Simulation summary

Task: estimate the DFT (r2SCAN) result for a substitutional zinc impurity (ZnAu) in 2H-Au (1 in 36) (remark: doubtful: the k-mesh, or the interpolation on it, may be too coarse).
Answer: lattice constant a 2.889 Å and lattice constant c 4.853 Å

Q: What does DFT (r2SCAN) give for La3Pt9AlB2 (P-3m1, #164)?
A: The lattice constant a is 5.829 Å and the lattice constant c is 9.232 Å.

Q: What does DFT (r2SCAN) give for Ti2CoNi2Si10 (R-3m, #166)?
A: The lattice constant a is 3.678 Å and the lattice constant c is 54.52 Å.

Q: What does r2SCAN+D3(BJ) give for TaNb2WSe8 (Pmm2, #25)?
A: The lattice constant a is 3.416 Å, the lattice constant b is 12.94 Å and the lattice constant c is 5.927 Å.

Task: estimate the DFT (r2SCAN) result for Co2Pd2Ni3 (R3m, #160).
Answer: lattice constant a 2.583 Å and lattice constant c 43.88 Å

Task: estimate the DFT (r2SCAN) result for Sn substituting for Al in AgAlSiO4 (I-4) (1 in 5).
Answer: lattice constant a 5.041 Å, lattice constant c 7.727 Å, mean distance from the doped site to its 4 nearest neighbours 2.053 Å and change in volume per atom 3.465 %

Q: What does DFT (r2SCAN) give for InAl7P6As2 (Cm)?
A: The lattice constant a is 25.83 Å, the lattice constant b is 3.941 Å and the lattice constant c is 6.832 Å.

Q: What does DFT (r2SCAN) give for Ir4Cu (I4/m, #87)?
A: The lattice constant a is 6.008 Å and the lattice constant c is 3.811 Å.

Q: What does DFT (r2SCAN) give for Ca substituting for Sn in Ti2Sn (P63/mmc) (1 in 12)?
A: The lattice constant a is 4.750 Å, the lattice constant c is 5.659 Å, the mean distance from the doped site to its 11 nearest neighbours is 3.040 Å and the change in volume per atom is 1.573 %.

Task: estimate the r2SCAN+D3(BJ) result for chlorine replacing selenium (Cl_Se) (site 4 of 4) in VMo2NbSe8 (P-6m2, #187) (1 in 24).
Answer: lattice constant a 3.346 Å, lattice constant c 25.66 Å, mean distance from the doped site to its 3 nearest neighbours 2.526 Å and change in volume per atom -0.279 %

Task: estimate the DFT (r2SCAN) result for La2Ir4Ge3Si (C222).
Answer: lattice constant a 6.035 Å, lattice constant b 6.041 Å and lattice constant c 10.13 Å

Q: What does DFT (r2SCAN) give for iridium replacing ruthenium (IrRu) (site 4 of 4) in TaNbRu4Rh2 (Pmm2, #25) (1 in 16)?
A: The lattice constant a is 3.877 Å, the lattice constant b is 3.880 Å, the lattice constant c is 7.705 Å, the mean distance from the doped site to its 12 nearest neighbours is 2.743 Å and the change in volume per atom is 0.090 %.